First-principles data

Formula & Case & Method & Remark & E$_{rel}$ of the parent crystal (reference: bulk monoclinic P21/c) [meV per cation] \\
\hline
a free-standing (100) film of 8 cation layers cut from tetragonal (P42/nmc) HfO2 & indexed on a 3.6 × 3.6 × 5.2 Å cell, with 4 H2O taken up on each face per 37 Å² cell & LDA on r2SCAN+rVV10 geometries & not checked against measurements & 114.6 \\
slab model of the tetragonal Hf$_{0.5}$Zr$_{0.5}$O$_2$ (112) surface (P42/nmc, free-standing, 8 cation layers) & indices based on a 3.6 × 3.6 × 5.2 Å unit cell, alternating Hf/Zr layers, 1 NH substituted for O per 37 Å² on each side & one-shot HSE06 on r2SCAN+rVV10 orbitals and geometries & not checked against measurements & 125.9 \\
slab model of the tetragonal ZrO$_2$ (110) surface (P42/nmc, free-standing, 6 cation layers) & indices based on a 3.6 × 3.6 × 5.2 Å unit cell, F substituted for 1 O per 26 Å² on each face, 2 F per O removed & r2SCAN+rVV10 & not checked against measurements & 60.9 \\